- C₆H₃Br₃N₂ [Pca2₁]: r²SCAN+rVV10 shifted to the HSE06 gap refractive index na at 589 nm 1.73, index of refraction along b at a wavelength of 589 nm 1.90, index of refraction along c at a wavelength of 589 nm 1.90
- Sr2Au3SnGe4 [P-4m2]: r²SCAN R(450 nm) 49 %, R(550 nm) 56 %, R(633 nm) 54 %, R(650 nm) 54 %
- Ga₃IrMg₃ [C2/m], 193Ir Mössbauer spectrum: r²SCAN Ir isomer shift relative to Ir metal 0.70 mm/s
- Al₃Sr₂Zn [Cm]: r²SCAN main component Vzz of the EFG tensor at Zn 2.31 ×10²¹ V/m², η of the EFG at Zn 0.26, modulus of the zinc nuclear quadrupole coupling e²Qq/h 6.83 MHz, highest Zn NQR frequency 2.02 MHz
- BaVOF4 [Fdd2]: r²SCAN+U valence-band separation Ev1 − Ev2 within the VBM spin channel 0.00 eV, absolute energy difference between the majority- and minority-spin VBMs 2.56 eV
- C15H9BrCrO3 [P-1]: r²SCAN+rVV10 effective mass of electrons along the crystallographic b axis 2.2 m_0, CB effective mass me* at 8° from the a* direction 4.4 m_0, electron effective mass perpendicular to the ab plane 47 m_0
- Y6Cu5Zn [Cmmm]: r²SCAN absorption cross section per particle volume (C_abs/V) for a small sphere immersed in water, 400 to 700 nm 28 μm²/μm³, absorption cross section per particle volume (C_abs/V) for a small sphere immersed in water, 700 to 1350 nm 7.2 μm²/μm³
- PtScZn₂ [Fm3̄m]: r²SCAN absorption cross section per particle volume (C_abs/V) for a small sphere immersed in water, 400 to 700 nm 20 μm²/μm³, absorption cross section per particle volume (C_abs/V) for a small sphere immersed in water, 700 to 1350 nm 8.6 μm²/μm³
- LaNi₂Sn [Pmma]: r²SCAN plasma energy 3.56 eV, square root of the mean-square Fermi velocity 3.54 ×10⁵ m/s, electrical resistivity times electron MFP 14.7 ×10⁻¹⁶ Ω m², minimum plasma frequency 3.06 eV, largest principal plasma frequency 4.17 eV, product of resistivity and electron mean free path along the most favourable axis 10.6 ×10⁻¹⁶ Ω m²
- Co₂F₇Rb₃ [I4/mmm]: HSE largest absolute integrated magnetization in any Co atomic sphere 2.64 μ_B
- Ba₂PuS₆ [P4₂/nmc]: r²SCAN+rVV10 shifted to the HSE06 gap refractive index in the long-wavelength limit 2.52, high-frequency relative permittivity 6.36, index of refraction n for 589 nm light 2.85, static electronic birefringence 0.042, birefringence value (Δn) at λ = 589 nm 0.039, energy at which direct absorption first reaches 1 per micrometre 1.64 eV
- Ba₂Cs₂O₆Te [C2/m]: r²SCAN shifted to the HSE06 gap energy at which direct absorption first reaches 1 per micrometre 4.38 eV, calculated excess of the optical onset over the energy gap 0.71 eV, energy at which direct absorption first reaches 10 per micrometre 4.93 eV, direct optical absorption coefficient α at λ = 589 nm 0.00 per μm, ideal solar cell efficiency η (thickness L = 0.5 μm, direct absorption) 0.0 %